In5GaAs3P3 (P3m1); DFT-r2SCAN; lowest optical phonon at the zone centre (negative if imaginary) 32.31 cm⁻¹; mean lattice thermal conductivity at 300 K 19.54 W/(m K); lattice thermal conductivity across the c axis at 300 K 22.10 W/(m K); mean lattice thermal conductivity at 300 K with a single isotope of each element 19.64 W/(m K)
FeAu7 (Fm-3m); DFT-PBEsol (remark: not the ground state); lowest optical phonon at the zone centre (negative if imaginary) 38.97 cm⁻¹
Ag2Ga2S3Se (C2); DFT-PBEsol; lowest optical phonon at the zone centre (negative if imaginary) 25.73 cm⁻¹
ZrTaHf2 (Fm-3m); MACE-MPA-0 (machine-learned potential); lowest optical phonon at the zone centre (negative if imaginary) -69.94 cm⁻¹
VPtNi (P-6m2); DFT-HSE06; lowest optical phonon at the zone centre (negative if imaginary) 66.68 cm⁻¹
Ag2CuSbS4 (I-4); PET-OMAD-S (machine-learned potential); lowest optical phonon at the zone centre (negative if imaginary) 32.15 cm⁻¹; mean lattice thermal conductivity at 300 K 0.947 W/(m K); lattice thermal conductivity across the c axis at 300 K 0.967 W/(m K); lattice thermal conductivity along the c axis at 300 K 0.908 W/(m K); mean lattice thermal conductivity at 300 K with a single isotope of each element 0.949 W/(m K)
Mg2ScWS3O3 (P1); PET-OMAD-S (machine-learned potential); lowest optical phonon at the zone centre (negative if imaginary) 116.4 cm⁻¹
Ir2CuNiAl4 (C222); PET-OMat-S (machine-learned potential); lowest optical phonon at the zone centre (negative if imaginary) 107.0 cm⁻¹
HHgOF (Pnma); DFT-PBEsol (remark: doubtful: two programs disagree under PBEsol); lowest optical phonon at the zone centre (negative if imaginary) -96.02 cm⁻¹
MoW3 (Immm), (010) plane strained biaxially by +1%; PET-OMat-S (machine-learned potential); lowest optical phonon at the zone centre (negative if imaginary) 116.3 cm⁻¹
Cd3S2Te (R3m); DFT-r2SCAN; lowest optical phonon at the zone centre (negative if imaginary) 28.49 cm⁻¹; mean lattice thermal conductivity at 300 K 4.585 W/(m K); lattice thermal conductivity across the c axis at 300 K 5.146 W/(m K); lattice thermal conductivity along the c axis at 300 K 3.463 W/(m K); mean lattice thermal conductivity at 300 K with a single isotope of each element 4.675 W/(m K)
MgZnTe2 (Pmc2_1), (100) plane strained biaxially by -1.2%; DFT-r2SCAN; lowest optical phonon at the zone centre (negative if imaginary) 39.01 cm⁻¹; mean electronic relative permittivity 6.174; long-wavelength refractive index (mean over directions) 2.485
LaAgAlSi2 (I4mm); DFT-PBEsol; lowest optical phonon at the zone centre (negative if imaginary) 69.29 cm⁻¹; resistivity from phonons at 300 K (in the basal plane) 19.77 μΩ cm; resistivity from phonons at 300 K (along c) 61.35 μΩ cm; electron-phonon coupling constant λ 0.545; electrons' mean free path at 300 K 7.559 nm
ScSeCl (Pmmn); HSE06+D3; lowest optical phonon at the zone centre (negative if imaginary) 83.93 cm⁻¹
CaPtGa (P63/mmc); SevenNet-l3i5 (machine-learned potential); lowest optical phonon at the zone centre (negative if imaginary) 43.55 cm⁻¹
Ni3ZnC (Pm-3m), +1.6% biaxial strain in the (001) plane; DFT-HSE06; lowest optical phonon at the zone centre (negative if imaginary) 142.2 cm⁻¹
Na2AlGaS4 (I-42m); DFT-PBEsol; lowest optical phonon at the zone centre (negative if imaginary) 81.32 cm⁻¹; mean electronic relative permittivity 5.196; long-wavelength refractive index (mean over directions) 2.280; birefringence (extraordinary less ordinary index) 0.231
Hg2Ga2S3Se (Cm), on the lattice of In2Ga2S3Se; r²SCAN+rVV10; lowest optical phonon at the zone centre (negative if imaginary) 27.11 cm⁻¹
Ag6InSb (P-6m2); DFT-PBEsol; lowest optical phonon at the zone centre (negative if imaginary) 65.90 cm⁻¹; resistivity from phonons at 300 K (in the basal plane) 12.72 μΩ cm; resistivity from phonons at 300 K (along c) 10.22 μΩ cm; electron-phonon coupling constant λ 0.309; electrons' mean free path at 300 K 12.71 nm
Nb2RuNi (P4/mmm); DFT-HSE06; lowest optical phonon at the zone centre (negative if imaginary) 119.3 cm⁻¹
Sc2Cl2I3Br (P1); PET-OMat-S+D3(BJ) (machine-learned potential); lowest optical phonon at the zone centre (negative if imaginary) 45.55 cm⁻¹
KAlSiO4 (I-4); r²SCAN+D3(BJ)-ATM; lowest optical phonon at the zone centre (negative if imaginary) 79.45 cm⁻¹; mean electronic relative permittivity 2.268; long-wavelength refractive index (mean over directions) 1.506; birefringence (extraordinary less ordinary index) -0.004 [observed: KAlSiO4 (kaliophilite): refractive index 1.532 (at 589 nm); KAlSiO4 (kalsilite, P63): size of the birefringence 0.005 (at 589 nm)]
MgAg2SnS4 (P-42m), (001) plane strained biaxially by -1%; DFT-PBEsol; lowest optical phonon at the zone centre (negative if imaginary) 21.52 cm⁻¹
CoIr3Sb4Te4 (R3), +2.4% biaxial strain in the (0001) plane, other dimensions held; DFT-HSE06; lowest optical phonon at the zone centre (negative if imaginary) 90.44 cm⁻¹
Tl3Ga3SeS2Te3 (P1); MACE-MPA-0+D3(BJ) (machine-learned potential); lowest optical phonon at the zone centre (negative if imaginary) 36.85 cm⁻¹
Be4Te3O (P-43m); MACE-MPA-0 (machine-learned potential); lowest optical phonon at the zone centre (negative if imaginary) 95.45 cm⁻¹
3R-molybdenum(IV) sulfide, +3.6% shear deformation between [1-100] and [0001]; DFT (LDA); lowest optical phonon at the zone centre (negative if imaginary) 289.8 cm⁻¹
L12 Au3Cu, +1.2% shear deformation between [110] and [001]; PET-OMat-S (machine-learned potential); lowest optical phonon at the zone centre (negative if imaginary) 73.16 cm⁻¹
Mg2BrI3 (Pm), ε_[010] = +1.5%, uniaxial; MACE-MPA-0+D3(BJ) (machine-learned potential); lowest optical phonon at the zone centre (negative if imaginary) 61.77 cm⁻¹
HgMg3Se3Te (P3m1), (11-20) plane strained biaxially by -2.4%; DFT-HSE06; lowest optical phonon at the zone centre (negative if imaginary) 23.97 cm⁻¹
HfZrN2 (P6_3/mmc); DFT-PBEsol; lowest optical phonon at the zone centre (negative if imaginary) 82.83 cm⁻¹; resistivity from phonons at 300 K (in the basal plane) 35.72 μΩ cm; resistivity from phonons at 300 K (along c) 13.71 μΩ cm; electron-phonon coupling constant λ 0.125; electrons' mean free path at 300 K 22.87 nm
B2 NiMn, ε_[111] = +3%, uniaxial; MACE-MPA-0 (machine-learned potential); lowest optical phonon at the zone centre (negative if imaginary) 195.7 cm⁻¹